First-principles data

hydroxylated α-cristobalite SiO2(101) (single silanols, 4.9 OH/nm²), reaction O-SiH2(SiH3)* + NH3 → O-SiH2(NH2)* + SiH4 (co-reactant's ligand exchange; following O-H* + Si3H8 → O-SiH2(SiH3)* + SiH4; the grafted Si is bonded to one O of the surface), 1.63 nm² cell
functional: HSE06-D3(BJ)//r²SCAN+rVV10 with a CCSD(T) cluster correction
remark: r2SCAN+rVV10 missed its lab check on barriers; a higher saddle may lie on the way
activation barrier (from the adsorbed state): 1.75 eV
transition-state energy (relative to the separated reactants): 1.00 eV
reverse barrier (from the adsorbed products): 1.93 eV